Simulation summary

According to r2SCAN+rVV10, Sn3O5Te in P-1 has a calculated band gap of 0.00 eV.
According to r2SCAN+rVV10, beta-Mg3As2 in P-3m1 has a calculated band gap of 1.38 eV. When Mg3As2 (cubic, Ia-3) is measured, the band gap is 2.6 eV.